First-principles data

PBE run on MgCd2O3 (P-3m1), +2% biaxial strain in the (0001) plane finished: strain normal to the (0001) plane = -1.553 %
PBE run on 21R-SiC, +0.8% biaxial strain in the (0001) plane finished: strain normal to the (0001) plane = -0.150 %
LDA run on Al5InSb6 (P31m), +2% biaxial strain in the (0001) plane finished: strain normal to the (0001) plane = -0.960 %
PBE run on Mo2CoNiP2 (P-62m), -1% biaxial strain in the (0001) plane finished: strain normal to the (0001) plane = 0.912 %
PBE run on Au2CuGe3 (P-3m1), -0.75% biaxial strain in the (0001) plane finished: strain normal to the (0001) plane = 0.641 %
PBEsol run on Co3NiSi8 (R-3m), -1% biaxial strain in the (0001) plane finished: strain normal to the (0001) plane = 0.784 %
PBEsol run on GeSiC2 (P3m1), +1% biaxial strain in the (0001) plane finished: strain normal to the (0001) plane = -0.213 %
PBE run on TiSiC2 (P3m1), -1% biaxial strain in the (0001) plane finished: strain normal to the (0001) plane = 1.083 %
PBE run on NiMoAl10 (P312), -0.5% biaxial strain in the (0001) plane finished: strain normal to the (0001) plane = 0.509 %
PBE run on μ-Nb7Ni6, +2% biaxial strain in the (0001) plane finished: strain normal to the (0001) plane = -1.526 %
r²SCAN+D3(BJ) run on Bi2Se (P-3m1), +1% biaxial strain in the (0001) plane finished: strain normal to the (0001) plane = -1.055 %
rev-vdW-DF2 run on PbSiSe3 (R3m), -0.8% biaxial strain in the (0001) plane finished: strain normal to the (0001) plane = 0.888 %
PBEsol run on WC-type VC, -2% biaxial strain in the (0001) plane finished: strain normal to the (0001) plane = 0.967 %
rev-vdW-DF2 run on Mo2SeTe3 (P-6m2), -1% biaxial strain in the (0001) plane finished: strain normal to the (0001) plane = 0.479 %
r2SCAN run on hexagonal Ag2O (P-3m1), +4.5% biaxial strain in the (0001) plane finished: strain normal to the (0001) plane = -5.603 %
PBE+D3(BJ) run on WMoS3Se (P3m1), +0.8% biaxial strain in the (0001) plane finished: strain normal to the (0001) plane = -0.268 %
PBE+D3(BJ) run on VReS2Te2 (P-6m2), +3% biaxial strain in the (0001) plane finished: strain normal to the (0001) plane = -1.656 %
PBEsol run on CeYCo6B4 (P6/mmm), -1.5% biaxial strain in the (0001) plane finished: strain normal to the (0001) plane = 1.523 %
r²SCAN+D3(BJ) run on Nb2Mo2S5Se3 (P3m1), +0.8% biaxial strain in the (0001) plane finished: strain normal to the (0001) plane = -0.249 %
PBE run on SnSi4Ge5 (R3m), -1% biaxial strain in the (0001) plane finished: strain normal to the (0001) plane = 0.443 %
PBEsol run on Co3Cu4 (R-3m), +1% biaxial strain in the (0001) plane finished: strain normal to the (0001) plane = -0.609 %
PBE run on HfSiC2 (P6_3mc), +1.6% biaxial strain in the (0001) plane finished: strain normal to the (0001) plane = -0.836 %
PBE+D3(BJ) run on TaNbS2Te2 (P-6m2), -3% biaxial strain in the (0001) plane finished: strain normal to the (0001) plane = 3.648 %
PBE run on Li6TeO6 (R-3), +2.4% biaxial strain in the (0001) plane finished: strain normal to the (0001) plane = -1.969 %